Q: What does r²SCAN+rVV10 give for the etch step (*O)TiF3 + H2O(g) → *OH + TiF3(OH)(g) (H2O breaking the last Ti-O back bond; once the site has reacted with 2 HF; Ti in place of the reacting Si atom; the site also has a dative bond to *OH) on α-cristobalite SiO2(101) with 4.9 single silanols per nm² (1.63 nm² cell)?
A: The highest occupied level of the slab (before the step, relative to vacuum) is -8.22 eV, the lowest unoccupied level of the slab (before the step, relative to vacuum) is -3.83 eV, the highest occupied level of the slab (after the step, with any gaseous product gone, relative to vacuum) is -8.09 eV and the lowest unoccupied level of the slab (after the step, with any gaseous product gone, relative to vacuum) is -1.61 eV.